Compound & Symmetry & Case & Method & Remark & Density of states N(E) averaged over approximately E_F ± 0.4 eV [states/eV per atom] \\
\hline
TiHfSe3Te & No. 11 & vanadium-on-Ti substitution, 1 in 4 & rVV10 & doubtful: the average over energy may be far from the value at the Fermi level itself, and can even change the other way & 0.405 \\